{"formula": "gaseous [V(NCO)4]2", "xc": "PBE0-D3(BJ)", "remark": "a ground state's spin is unsure", "dipole moment [D]": 0.01, "highest occupied molecular orbital (HOMO) energy [eV]": -8.19, "computed HOMO–LUMO gap [eV]": 3.36, "zero-point correction [kJ mol⁻¹]": 288.4, "molar entropy under standard conditions of pressure, 298 K [J/(mol K)]": 813, "harmonic frequency of the strongest IR band [cm^-1]": 2313}